{"formula": "Ge_Al at the Σ5 (310)[001] STGB of CsCl-type RhAl", "case": "Γ = 1/0.84 atoms/nm²", "xc": "RPBE", "remark": "not checked against measurements", "solute-induced change in the work of separation per solute atom in the Rice-Wang model, lowest-energy site on either fracture surface (negative = embrittling) [eV]": -0.95}
{"formula": "interstitial B at the metastable form of the coincidence interface of Si-terminated NiSi2(111) with N-terminated TiN(111)", "case": "Γ = 1/0.88 atoms/nm², 7:12 interface supercell, twisted by 10.9°, TiN lattice strained -2.8% and -2.8%", "xc": "RPBE", "remark": "the same calculation in r2SCAN missed its lab check; an idealized interface, with no sites tried inside the TiN; the clean interface may be only metastable; the conductor would break within itself first; the fracture surfaces are metastable", "free-surface minus interface segregation energy per solute atom (Rice-Wang, negative = embrittling), with the solute on the NiSi2 fracture surface [eV]": 0.34}
{"formula": "Br at the Σ3 (111)[1-10] symmetric tilt grain boundary of bcc Mo", "case": "Γ = 1/0.69 atoms/nm²", "xc": "RPBE", "remark": "only its sign in r2SCAN was checked against measurements", "Rice-Wang change in work of separation per solute atom, solute left in its as-cleaved position (negative if embrittling) [eV]": -4.53}
{"formula": "Fe at the coincidence interface of Mo(110) with Ti-terminated TiN(111)", "case": "one solute atom per 0.98 nm², matched at 14:13 surface cells, rotated by 0.8°, TiN strained by 0.2% and -2.7%", "xc": "RPBE", "remark": "the same calculation in r2SCAN missed its lab check; an idealized interface, with no sites tried inside the TiN", "free-surface minus interface segregation energy per solute atom (Rice-Wang, negative = embrittling), with the solute on the TiN fracture surface [eV]": 0.33}
{"formula": "Si-site Ti substitution at the coincidence interface joining tetragonal MoSi2(110) to Si-terminated 3C-SiC(111)", "case": "Γ = 1/0.71 atoms/nm², 4:9 interface supercell, twisted by 0.1°, SiC lattice strained -2% and -2.3%", "xc": "r²SCAN", "remark": "this method missed its lab check; an idealized interface, with no sites tried inside the SiC", "free-surface minus interface segregation energy per solute atom (Rice-Wang, negative = embrittling), with the solute on the MoSi2 fracture surface [eV]": 0.64, "change in interfacial work of separation ΔW_sep per area, solute on the MoSi2 side after fracture [J/m^2]": 0.14}
{"formula": "Zn segregant at the Ta-terminated Rh(111)/WC-type TaN(0001) coincidence interface", "case": "Γ = 1/1.00 atoms/nm², 16:13 interface supercell, twisted by 13.9°, TaN lattice strained 1.5% and 1.5%", "xc": "RPBE", "remark": "the same calculation in r2SCAN missed its lab check; an idealized interface, with no sites tried inside the TaN; the conductor would break within itself first", "Rice-Wang change in work of separation per solute atom, solute on the Rh fracture surface (negative if embrittling) [eV]": -0.44}
{"formula": "C substituting for Si at the coincidence interface of Si-terminated NiSi2(111) with Si-terminated 3C-SiC(111)", "case": "one solute atom per 1.13 nm², matched at 9:13 surface cells, rotated by 13.9°, SiC strained by 2.9% and 2.9%", "xc": "PBEsol", "remark": "the same calculation in r2SCAN missed its lab check; an idealized interface, with no sites tried inside the SiC; the conductor would break within itself first; includes a transfer of charge that parted faces wouldn't have", "free-surface minus interface segregation energy per solute atom (Rice-Wang, negative = embrittling), with the solute on the SiC fracture surface [eV]": -0.79}
{"formula": "Ta substituting for Ru at the Σ3 (111)[1-10] symmetric tilt grain boundary in CsCl-type RuAl", "case": "one solute atom per 0.62 nm²", "xc": "RPBE", "remark": "not checked against measurements; the fracture surfaces are metastable", "Rice-Wang change in work of separation per solute atom, solute left in its as-cleaved position (negative if embrittling) [eV]": -0.47}
{"formula": "interstitial O at the Si-terminated CoSi2(111)/N-terminated WC-type TaN(0001) coincidence interface", "case": "Γ = 1/0.86 atoms/nm², 7:12 interface supercell, twisted by 10.9°, TaN lattice strained -2.2% and -2.2%", "xc": "PBEsol", "remark": "the same calculation in r2SCAN missed its lab check; an idealized interface, with no sites tried inside the TaN; a lower structure may exist; the clean interface may be only metastable; the fracture surfaces are metastable; a lower, rearranged form isn't counted; the conductor would break within itself first", "free-surface minus interface segregation energy per solute atom (Rice-Wang, negative = embrittling), with the solute on the CoSi2 fracture surface [eV]": 0.16}
{"formula": "P substituting for Mo at the coincidence interface of tetragonal MoSi2(110) with N-terminated TiN(111)", "case": "one solute atom per 0.71 nm², matched at 4:9 surface cells, rotated by 0.1°, TiN strained by 0.9% and 0.6%", "xc": "RPBE", "remark": "the same calculation in r2SCAN missed its lab check; an idealized interface, with no sites tried inside the TiN; the fracture surfaces are metastable", "free-surface minus interface segregation energy per solute atom (Rice-Wang, negative = embrittling), with the solute on the MoSi2 fracture surface [eV]": -2.90}
{"formula": "tungsten segregated at the Rh(111)∥TiN(001) coincidence interface", "case": "Γ = 1/1.00 atoms/nm², 16:11 interface supercell, twisted by 4.3°, TiN lattice strained 2.4% and -0.8%", "xc": "PBEsol", "remark": "the same calculation in r2SCAN missed its lab check; an idealized interface, with no sites tried inside the TiN", "free-surface minus interface segregation energy per solute atom (Rice-Wang, negative = embrittling), with the solute on the TiN fracture surface [eV]": 6.74}
{"formula": "Ag occupying Al sites at the (211) twin boundary of θ-CuAl2", "case": "Γ = 1/0.74 atoms/nm²", "xc": "r²SCAN", "remark": "not checked against measurements", "solute-induced change in the work of separation per solute atom in the Rice-Wang model, lowest-energy site on either fracture surface (negative = embrittling) [eV]": -0.27, "change in ideal work of separation per area, solute in its most stable free-surface site on either side [J/m^2]": -0.06, "segregation energy at the free surface for the solute in its preferred site on either fracture surface, zero at a substitutional site in bulk CuAl2 (negative = segregates) [eV]": -0.65}
{"formula": "Cu-for-Si substitution at the (103)[010] symmetric tilt grain boundary in WSi2 with the C11b structure", "case": "Γ = 1/1.00 atoms/nm²", "xc": "PBEsol", "remark": "not checked against measurements", "solute-induced change in the work of separation per solute atom in the Rice-Wang model, lowest-energy site on either fracture surface (negative = embrittling) [eV]": 0.92}
{"formula": "O-doped Au Σ5 (310)[001] symmetric tilt grain boundary (fcc)", "case": "Γ = 1/0.54 atoms/nm²", "xc": "r²SCAN", "remark": "only its sign was checked against measurements; may depend strongly on the coverage", "solute-induced change in the work of separation per solute atom in the Rice-Wang model, lowest-energy site on either fracture surface (negative = embrittling) [eV]": -0.88, "change in ideal work of separation per area, solute in its most stable free-surface site on either side [J/m^2]": -0.26}
{"formula": "Ti replacing Co at the coincident-site interface formed by Si-terminated CoSi2(111) and Ru(0001)", "case": "one impurity atom per 0.86 nm², near-coincidence match of 7:13 surface cells, in-plane rotation 5.2°, misfit accommodated by straining the ruthenium 2% and 2%", "xc": "PBEsol", "remark": "the same calculation in r2SCAN missed its lab check; an idealized interface, with no sites tried inside the Ru; the conductor would break within itself first", "Rice-Wang change in work of separation per solute atom, solute on the Ru fracture surface (negative if embrittling) [eV]": 0.76}
{"formula": "Zr substitution for Hf at the (-111) twin boundary in m-HfO2", "case": "charge number 0, interfacial solute concentration of one atom per 1.32 nm^2", "xc": "DD-PBE0", "remark": "not checked against measurements", "solute-induced change in the work of separation per solute atom in the Rice-Wang model, lowest-energy site on either fracture surface (negative = embrittling) [eV]": 0.00}
{"formula": "Co solute at the CSL-matched Mo(110)‖Ti(0001) interface", "case": "one impurity atom per 1.05 nm², near-coincidence match of 15:14 surface cells, in-plane rotation 0.4°, misfit accommodated by straining the titanium 1.4% and -0.6%", "xc": "PBEsol", "remark": "the same calculation in r2SCAN missed its lab check; an idealized interface, with no sites tried inside the Ti; the partner has distorted", "Rice-Wang change in work of separation per solute atom, solute on the Ti fracture surface (negative if embrittling) [eV]": 1.06}
{"formula": "Cl at the (21-31) twin interface of hcp Ru", "case": "Γ = 1/0.93 atoms/nm²", "xc": "r²SCAN", "remark": "only its sign was checked against measurements; the host has moments that may be an artifact", "solute-induced change in the work of separation per solute atom in the Rice-Wang model, lowest-energy site on either fracture surface (negative = embrittling) [eV]": -4.23, "change in ideal work of separation per area, solute in its most stable free-surface site on either side [J/m^2]": -0.73}
{"formula": "Si-site Ag at the coincidence heterointerface of CoSi2(111) (Si termination) with Si3N4(0001) (β phase)", "case": "Γ = 1/0.49 atoms/nm², 4:1 interface supercell, twisted by 0°, Si3N4 lattice strained -1.2% and -1.2%", "xc": "RPBE", "remark": "the same calculation in r2SCAN missed its lab check; an idealized interface, with no sites tried inside the Si3N4; depends on the coverage, as the cell is narrow; the fracture surfaces are metastable", "free-surface minus interface segregation energy per solute atom (Rice-Wang, negative = embrittling), with the solute on the CoSi2 fracture surface [eV]": -0.73}
{"formula": "interfacial B in the coincidence cell of Cu(111) on Ta-terminated trigonal Ta2N(0001)", "case": "Γ = 1/0.72 atoms/nm², 13:9 interface supercell, twisted by 13.9°, Ta2N lattice strained -1.2% and -1.2%", "xc": "RPBE", "remark": "the same calculation in r2SCAN missed its lab check; an idealized interface, with no sites tried inside the Ta2N; the conductor would break within itself first", "free-surface minus interface segregation energy per solute atom (Rice-Wang, negative = embrittling), with the solute on the Ta2N fracture surface [eV]": -0.07}
{"formula": "Mn-for-Al substitution at the Σ11 (113) symmetric [1-10] tilt GB in Al3Sc (L1_2)", "case": "Γ = 1/1.11 atoms/nm²", "xc": "r²SCAN", "remark": "not checked against measurements", "solute-induced change in the work of separation per solute atom in the Rice-Wang model, lowest-energy site on either fracture surface (negative = embrittling) [eV]": 0.10, "change in ideal work of separation per area, solute in its most stable free-surface site on either side [J/m^2]": 0.01, "segregation energy at the free surface for the solute in its preferred site on either fracture surface, zero at a substitutional site in bulk Al3Sc (negative = segregates) [eV]": 0.01}
{"formula": "substitutional Al on Ta sites at the (10-12) twin boundary of WC-type TaN", "case": "Γ = 1/0.69 atoms/nm²", "xc": "RPBE", "remark": "not checked against measurements", "solute-induced change in the work of separation per solute atom in the Rice-Wang model, lowest-energy site on either fracture surface (negative = embrittling) [eV]": -1.70}
{"formula": "F at the Cu(111)/C-terminated 3C-SiC(-1-1-1) coincidence interface", "case": "Γ = 1/0.72 atoms/nm², 13:9 interface supercell, twisted by 13.9°, SiC lattice strained -1.4% and -1.4%", "xc": "RPBE", "remark": "the same calculation in r2SCAN missed its lab check; an idealized interface, with no sites tried inside the SiC; includes a transfer of charge that parted faces wouldn't have", "free-surface minus interface segregation energy per solute atom (Rice-Wang, negative = embrittling), with the solute on the SiC fracture surface [eV]": -2.03}
{"formula": "Mg at the Σ5 (310)[001] symmetric tilt grain boundary in bcc W", "case": "one solute atom per 0.79 nm²", "xc": "PBEsol", "remark": "only its sign in r2SCAN was checked against measurements", "solute-induced change in the work of separation per solute atom in the Rice-Wang model, lowest-energy site on either fracture surface (negative = embrittling) [eV]": -2.59}